Calculated properties

## low-cristobalite SiO₂(101) with 4.9 single silanol groups per square nanometre, reaction O-Sn(NMe2)3* + NH3 → O-Sn(NH2)(NMe2)2* + HNMe2 (co-reactant's ligand exchange; following O-H* + Sn(NMe2)4 → O-Sn(NMe2)3* + HNMe2; the grafted Sn is bonded to one O of the surface), surface supercell of 1.63 nm²
HSE06-D3(BJ)//r2SCAN+rVV10 results
remark: r2SCAN+rVV10 missed its lab check on barriers
barrier height referenced to the adsorbed state: 0.53 eV
transition state energy with respect to the isolated reactants: -0.20 eV
reverse reaction barrier relative to the adsorbed product state: 0.54 eV
overall reaction barrier, maximum energy rise from any state to a subsequent state, including product desorption: 0.75 eV

## Si(100)-2×1 with the dangling bond of every dimer atom saturated by one F, etch step (*Si)2(*SiF)Si• + NF3(g) → (*Si)2(*SiF)SiF + NF2(g) (the dangling bond taking F from NF3), in-plane cell area of 1.18 nm²
HSE06-D3(BJ)//r2SCAN+rVV10 with a CCSD(T) cluster correction results
remark: this method missed its lab check on barriers; semilocal DFT tends to lower or remove radicals' barriers
E_act (adsorbed reactants → TS): 0.44 eV
barrier height relative to the separated reactants: 0.31 eV
activation energy of the reverse reaction starting from the adsorbed products: 3.65 eV
effective barrier (largest energy rise from an earlier to a later state along the pathway, including desorption): 0.44 eV